With PBE, we obtain for an ultrathin sheet of Sn2PbGeSe4 an enthalpy of mixing from the two-dimensional end members SnGeSe2 and SnPbSe2 of the same structure type of -0.533 meV/atom.